Calculated properties

Crystal  Space group  Method  Elastic stiffness coefficient c44 [GPa]  Poisson's ratio (Hill)
Mg2NiAl3  P63/mmc  SevenNet-l3i5 (machine-learned potential)  38.20  0.308